Computed values

| formula | case | functional | remark | Arrhenius activation energy of the reaction from the adsorbed state (250 °C) [eV] | log10 of the rate constant of the reaction from the adsorbed state in s⁻¹ (250 °C) | log10 of the reverse rate constant in s⁻¹ (250 °C) | log10 of the reaction probability per collision (250 °C) |
|---|---|---|---|---|---|---|---|
| amorphous HfO₂ with 6.7 OH/nm² | reaction [C6H5O3P]H* + HfCl4 → [C6H5O3P]HfCl3* + HCl at a full inhibitor layer of phenylphosphonic acid (bound by PhPO3H2 + OH* → PC6H5O3* + H* + H2O; 3.3 per nm²), less one molecule per cell,, surface cell area 1.19 nm², p = 10 Pa | transition-state theory on rev-vdW-DF2//r2SCAN+rVV10 | not checked against measurements; one patch of a glass that a learned potential made; with estimated vibrations | 0.64 | 6.9 | 10.6 | 0.0 |